Calculated properties

compound; symmetry; system; functional; remark; result
TiGeF6; P2_13; -; DFT-r2SCAN; -; "rigidity modulus 7 GPa; modulus of elasticity 16 GPa"
vacancy-ordered double perovskite ZrRb2Cl6; -; -; r2SCAN+rVV10; -; magnetization M 0.00 μ_B/atom
TbNiP; P63/mmc; (0001) surface, no spin; DFT-r2SCAN; -; E_vac − EF 2.57 eV
(111) TaHfP2 surface; Pmmn; -; DFT-r2SCAN; -; surface energy per unit area 1.50 J m⁻²
PrOI; P4/nmm; -; DFT-r2SCAN; 4f moments left out; magnetization M 0.00 μ_B/atom
Sr6Ti5O18; P2_1/c; -; r2SCAN+U; -; "mass density 4.93 g/cm³; decomposition energy (negative if stable) 26 meV per atom"
ferrielectric InCuP2S6; -; -; DFT-r2SCAN; -; magnetization M 0.00 μ_B/atom
Bi2Ni; P6_3/mmc; -; OFR2; -; volume 24.0 A^3/atom
(0001) α-GaLiO2 surface; -; different surface termination; r2SCAN+rVV10; may be polar; surface energy per unit area 3.58 J m⁻²
LiNaS3; P-1; -; DFT-r2SCAN; -; "mass density 1.95 g/cm³; decomposition energy (negative if stable) 55 meV per atom; E_coh per atom 3.12 eV per atom"
WLaO4I; Pc; -; r2SCAN+U; -; B0 72 GPa
KLa2AuO5; P4/mbm; -; DFT-r2SCAN; -; volume 15.9 A^3/atom
Ga2Zr; I4_1/amd; -; DFT-r2SCAN; -; magnetization M 0.00 μ_B/atom
(112) Co2FeMn surface; P4/mmm; -; DFT-r2SCAN; -; E_vac − EF 4.12 eV
SnNiScLi; F-43m; -; DFT-HSE06; -; calculated band gap Eg 0.61 eV
(010) AlPt5Zr surface; Cmmm; -; DFT-r2SCAN; -; E_vac − EF 4.54 eV